Computed values

Formula, Symmetry, Theory, Remark, Result
Sb2(SO4)3, R-3, DFT-r2SCAN, elastically unstable, elastic constant (C15) -3.5 GPa
PdP2O7, P21/c, DFT-r2SCAN, -, mean Bader charge (Pd) 1.70 e; mean Bader charge (P) 3.87 e; mean Bader charge (O) -1.35 e
Y2CoS, Cmcm, DFT-r2SCAN, -, "electrons per atom (filled shells, Y 4d) 2.1; band centre from the Fermi level (filled shells, Y 4d) -2.66 eV; electrons per atom (filled shells, Co 3d) 7.8; band centre from the Fermi level (filled shells, Co 3d) -2.21 eV; electrons per atom (filled shells, S 3p) 4.6; band centre from the Fermi level (filled shells, S 3p) -5.35 eV"
ordered PdTe0.5Se1.5, C2/m, r2SCAN+rVV10, -, absorption of a small sphere in water (400 to 700 nm) 14 μm²/μm³; absorption of a small sphere in water (700 to 1350 nm) 3.5 μm²/μm³
TaPtB, Cmcm, DFT-r2SCAN, -, mean Bader charge (Ta) 1.65 e; mean Bader charge (Pt) -0.84 e; mean Bader charge (B) -0.81 e
SrCePd2Sn4, Amm2, DFT-r2SCAN, -, "electrons per atom (filled shells, Sn 5s) 1.4; band centre from the Fermi level (filled shells, Sn 5s) -7.63 eV; electrons per atom (filled shells, Sn 5p) 2.9; band centre from the Fermi level (filled shells, Sn 5p) -2.76 eV"
Sr2YInTe5, Cmc21, DFT-r2SCAN, -, r2SCAN gap without the coupling 1.27 eV
PtAuZn4, C2/m, DFT-r2SCAN, -, colour CIELAB (L*) 83; colour CIELAB (a*) 4; colour CIELAB (b*) 7; colour CIELAB (C*) 8
Ba2Pd2Al3, C2/m, DFT-r2SCAN, -, states at the Fermi level 0.56 per eV per atom
MgTi2Si4O12, P1, r2SCAN+U, -, field gradient Vzz (Mg) -2.06 ×10²¹ V/m²; field gradient's asymmetry (Mg) 0.82; quadrupole coupling size (Mg) 9.92 MHz; highest NQR line (Mg) 2.70 MHz
BaAl3Ge3, Pm-3n, DFT-r2SCAN, -, unscreened plasma energy of free electrons 3.66 eV; lowest plasmon 12.92 eV; sunlight absorbed by an opaque piece 54 %; daylight through a 10 nm film 23 %; mean interband ε2 from 800 to 2500 nm 11
K3Hg2PaSe6, C2/m, r2SCAN+rVV10, -, energy above hull 36 meV/atom; cohesive energy 3.40 eV/atom; density 5.74 g/cm³; formation energy with spin-orbit coupling -1.130 eV/atom